First-principles data

According to r²SCAN ΔSCF on r²SCAN+rVV10 geometries, a Hf atom (bonded to 4 Cl, and to 2 Si of the surface) of intact adsorbed HfCl4 on bare Si(100), with buckled dimers (p(2×2)) (coverage 0.85 per nm²) (remark: not checked against measurements; at best metastable, as a reacted form is lower; less sure for a transition metal in a compound) has an initial-state part of the Hf 4f7/2 shift (relative to Hf bonded to 4 Cl in gaseous HfCl4) of 0.38 eV. According to r²SCAN ΔSCF on r²SCAN+rVV10 geometries, a Hf atom (bonded to 4 Cl, and to 2 N of the surface) of intact adsorbed HfCl4 on a-Si3N4 with 4.3 NH2/nm² and 4.3 NH/nm² (coverage = 0.86/nm2) (remark: not checked against measurements; one small patch, and a learned potential made the glass; the surface is metastable, as it has a lower form; less sure for a transition metal in a compound) has an initial-state part of the Hf 4f7/2 shift (relative to Hf bonded to 4 Cl in gaseous HfCl4) of -1.75 eV.